Crystal & Space group & System & Theory & Remark & Result \\
\hline
RhPt3 & Pm-3m & (111) surface, 4.5 Å film & LDA & - & calculated bandgap 0.00 eV \\
PbGaIO$_{6}$ & P312, trigonal & - & BLYP & doubtful: it includes the strain energy of another functional's geometry & formation energy per atom -0.62 eV atom⁻¹ \\
CsAsH$_{2}$ & Cm, monoclinic & (010) surface plane, 8.9-Å-thick slab & GGA-PBEsol & - & E$_{surf}$ 0.16 J/m^2 \\
PbLi$_{2}$Na$_{2}$Sb$_{2}$ & - & (10$\bar{1}$1) slab, slab thickness of about 8 Å, surface indexed in the ordered cell & HSE06 & - & calculated direct band gap 0.796 eV \\
PdTi$_{2}$N & P6$_{3}$/mmc, hexagonal & - & PET-MAD-S 1.6 (machine-learned potential) & - & bulk modulus 188 GPa \\
Pd$_{8}$SbP$_{2}$ & C2/m, monoclinic & (100) surface plane, 10.6-Å-thick slab & LDA & doubtful & electronic DOS in a window of about ±0.2 eV centered on the Fermi energy 0.401 states/eV per atom \\
NiPt$_{2}$Fe$_{3}$ & P4/mmm, tetragonal & (110) surface plane, 5.6-Å-thick slab & HISS & - & calculated bandgap 0.00 eV \\
Bi$_{3}$AuCa$_{4}$ & P4/mmm, tetragonal & - & r²SCAN & - & electronic DOS in a window of about ±0.4 eV centered on the Fermi energy 0.276 states/eV per atom \\